Calculated properties

indium aluminum antimonide (In3AlSb4) (space group Cm) by DFT (PBE) => GH 21.00 GPa, E_Hill 53.49 GPa, VRH Poisson's ratio 0.273, estimated Vickers hardness (empirical correlation) 3.172 GPa, vL (polycrystal) 3.626 km/s, isotropic aggregate VS 2.025 km/s
SeSn3Te2 (space group P-3m1), (11-20) surface, 6.6 Å thick by PET-OMat-S (machine-learned potential) => surface formation energy 0.40 J m⁻²
S2Si (space group P21/c), two-dimensional crystal, 3-layer by PBE+D3 => ionization potential (IP) 6.47 eV
Mo3SSe5 (space group Cm), two-dimensional crystal, 2-layer by PBE+D3(BJ) => cleavage energy Ecl 0.57 J m⁻²